First-principles data

one-shot HSE06 on r²SCAN+rVV10 orbitals and geometries run on slab model of the orthorhombic Pca21 ZrO2 (100) surface (free-standing, 6 cation layers), polar axis c, 1×2 cell, bare, doped with 1 Ge for Zr per 51 Å² cell, dopants in the second cation layer (remark: the same calculation in r2SCAN+rVV10 missed its lab check; includes the doped film's leaving its phase; includes the doped film's leaving its phase with the dopants in the middle) finished: segregation energy from the film's middle (negative if favorable) = 0.002 eV per Ge
LDA on r²SCAN+rVV10 geometries run on slab model of the orthorhombic Pca21 Hf0.5Zr0.5O2 (100) surface (free-standing, 6 cation layers), polar axis c, Hf and Zr in alternate planes, 1×2 cell, bare, doped with 1 Ge for Hf per 51 Å² cell, dopants in the second cation layer at the face with the lower vacuum level before doping (remark: the same calculation in r2SCAN+rVV10 missed its lab check; includes the doped film's leaving its phase with the dopants in the middle) finished: segregation energy from the film's middle (negative if favorable) = 0.043 eV per Ge